Simulation summary

La2CrMoO6 [P2_1/c]
functional: r2SCAN meta-GGA
magnetic moment: 0.0 μ_B/atom

PbAl2Sb2O7 [R32]
functional: r2SCAN meta-GGA
magnetic moment: 0.0 μ_B/atom

CaPt2Pb [P6_3/mmc]
functional: r2SCAN+rVV10
magnetic moment: 0.0 μ_B/atom

BePdF6 [P1]
functional: r2SCAN+rVV10
magnetic moment: 0.0 μ_B/atom

GdAuS2 [C2/m]
functional: r2SCAN meta-GGA
magnetic moment: 0.0 μ_B/atom

MgWN2 [P6_3/mmc]
functional: r2SCAN meta-GGA
magnetic moment: 0.0 μ_B/atom

palladium(II) chloride (PdCl2) [P4_2/m]
functional: r2SCAN+rVV10
magnetic moment: 0.0 μ_B/atom

aluminum bromide (AlBr3) [P2_1/c]
functional: r2SCAN meta-GGA
magnetic moment: 0.0 μ_B/atom

YCu4Sn [F-43m]
functional: r2SCAN meta-GGA
magnetic moment: 0.0 μ_B/atom

Cs3Ti4F16 [C2/m]
functional: r2SCAN meta-GGA
remark: the magnetic order is undecided
magnetic moment: 0.1 μ_B/atom

FeIr [Pm-3m]
functional: DFT (PBE)
magnetic moment: 0.0 μ_B/atom

PaPd2Ga [Pnma]
functional: r2SCAN meta-GGA
magnetic moment: 0.0 μ_B/atom